| Compound | Symmetry | Functional | Formation energy from the elements [eV atom⁻¹] |
|---|---|---|---|
| LaV3O9 | P2_1/m, #11 | DFT (r2SCAN) | -2.84 |